Fe3NiB4 in Pmn2_1
functional: revPBE
density of states within about 0.4 eV of the Fermi energy: 0.634 states/eV per atom
spin polarization near the Fermi level: -51.47 %
largest atomic spin magnetic moment: 1.198 μ_B

InAg3O2 in R-3m, Mg-on-In substitution, substituted fraction x = 1/4
functional: DFT (PBE)
density of states within about 0.4 eV of the Fermi energy: 0.166 states/eV per atom

NbAs2 in I4/mmm, neutral As antisite on the Nb site, 27 atoms/cell
functional: DFT-LDA
density of states within about 0.4 eV of the Fermi energy: 0.445 states/eV per atom

PtTe2 in P-3m1, neutral Te-on-Pt antisite, 27-atom cell
functional: DFT (PBEsol)
density of states within about 0.4 eV of the Fermi energy: 0.431 states/eV per atom

Zr3CN2 in P-3m1, neutral interstitial N, 36 atoms/cell
functional: AM05
density of states within about 0.4 eV of the Fermi energy: 0.268 states/eV per atom

rutile-type IrO2, at a (001) biaxial strain of +0.75%
functional: DFT (PBEsol)
density of states within about 0.4 eV of the Fermi energy: 0.479 states/eV per atom

Sr2TiNbO6 in P4/mmm
functional: PBEsol+U
density of states within about 0.4 eV of the Fermi energy: 0.197 states/eV per atom

Hf2Zr2CN3 in R-3m, Sn-on-Zr substitution, substituted fraction x = 1/8
functional: r2SCAN meta-GGA
density of states within about 0.4 eV of the Fermi energy: 0.269 states/eV per atom

ordered HfSSe0.5Te0.5 in P3m1
functional: optB86b-vdW
density of states within about 0.4 eV of the Fermi energy: 0.196 states/eV per atom

LaPd5 in P6/mmm, neutral Pd-site vacancy (8-fold site), 36 atoms/cell
functional: RPBE
density of states within about 0.4 eV of the Fermi energy: 0.680 states/eV per atom

MnP-type PtGe in Pnma
functional: DFT (PBE)
density of states within about 0.4 eV of the Fermi energy: 0.268 states/eV per atom

RuIr in P-6m2, Fe-on-Ru substitution, doped with 12.5% iron
functional: DFT (PBEsol)
density of states within about 0.4 eV of the Fermi energy: 0.951 states/eV per atom
spin polarization near the Fermi level: 4.58 %
net spin magnetic moment per cell: 2.387 μ_B
largest atomic spin magnetic moment: 2.277 μ_B

Pt3Zn3Ge2 in Pm, Al-on-Zn substitution (next to 5 Pt and 1 Zn), substituted fraction x = 1/12
functional: DFT (PBE)
density of states within about 0.4 eV of the Fermi energy: 0.324 states/eV per atom

Si6C5Ge in Pmm2, In-on-Si substitution (site 3 of 4), substituted fraction x = 1/24
functional: r2SCAN meta-GGA
density of states within about 0.4 eV of the Fermi energy: 0.050 states/eV per atom

NbAl12 in Im-3
functional: optB88-vdW
density of states within about 0.4 eV of the Fermi energy: 0.452 states/eV per atom

ThGe2 in Cmmm, Ba-on-Th substitution, doped with 25% barium
functional: LAK
density of states within about 0.4 eV of the Fermi energy: 0.403 states/eV per atom

Hf3Zr5N8 in P-6m2, Ti substituting for Hf (site 2 of 2), 11.1% Ti
functional: DFT-LDA
density of states within about 0.4 eV of the Fermi energy: 0.267 states/eV per atom

NbMo3S8 in Pmm2, P-on-S substitution (site 3 of 4), doped with 12.5% phosphorus
functional: PBE+D3(BJ)
remark: doubtful
density of states within about 0.4 eV of the Fermi energy: 0.384 states/eV per atom

MoO3 in Pm-3m, Nb-on-Mo substitution, substituted fraction x = 1/8
functional: DFT (PBEsol)
remark: doubtful
density of states within about 0.4 eV of the Fermi energy: 0.231 states/eV per atom

famatinite Cu3SbS4 in I-42m, Pt-on-Cu substitution (site 1 of 2), substituted fraction x = 1/12
functional: DFT (PBEsol)
density of states within about 0.4 eV of the Fermi energy: 0.411 states/eV per atom

SnGe2Sb2Te6 in Cm, Bi substituting for Ge (site 1 of 2), 1 in 6
functional: rVV10
remark: doubtful
density of states within about 0.4 eV of the Fermi energy: 0.271 states/eV per atom

AuAg7 in Pmm2
functional: DFT (PBEsol)
density of states within about 0.4 eV of the Fermi energy: 0.284 states/eV per atom

C14 Mg2Y, neutral Mg-site vacancy (site 1 of 2), 36 atoms/cell
functional: DFT (PBEsol)
density of states within about 0.4 eV of the Fermi energy: 1.117 states/eV per atom

SiC in Pm, B-on-C substitution (site 2 of 6), substituted fraction x = 1/12
functional: DFT (PBEsol)
density of states within about 0.4 eV of the Fermi energy: 0.053 states/eV per atom

ordered Hf0.5Zr0.5B2 in Immm
functional: revTPSS
density of states within about 0.4 eV of the Fermi energy: 0.094 states/eV per atom

ZrVN2 in P-3m1, Ta substituting for Zr, under -4.5% of biaxial strain in the (0001) plane (on the ordered crystal's own axes), 1 in 9
functional: r2SCAN meta-GGA
density of states within about 0.4 eV of the Fermi energy: 0.501 states/eV per atom

Cs4PBr in R-3m, neutral Cs vacancy (next to 1 Br, 6 Cs and 3 P), 24-atom cell
functional: DFT-LDA
density of states within about 0.4 eV of the Fermi energy: 0.395 states/eV per atom

Ni3Fe in I4/mmm, Zn substituting for Fe, 20% Zn
functional: DFT (PBE)
density of states within about 0.4 eV of the Fermi energy: 1.030 states/eV per atom
spin polarization near the Fermi level: -55.33 %
net spin magnetic moment per cell: 19.41 μ_B
largest atomic spin magnetic moment: 2.800 μ_B

Ti6GaPb in P-6m2
functional: r2SCAN meta-GGA
density of states within about 0.4 eV of the Fermi energy: 1.054 states/eV per atom

MoReS4 in Cc
functional: rev-vdW-DF2
density of states within about 0.4 eV of the Fermi energy: 0.488 states/eV per atom

ordered ThAs0.25P0.75 in Im-3m
functional: AM05
density of states within about 0.4 eV of the Fermi energy: 0.691 states/eV per atom

CSi3 in P3m1
functional: DFT (PBEsol)
density of states within about 0.4 eV of the Fermi energy: 0.148 states/eV per atom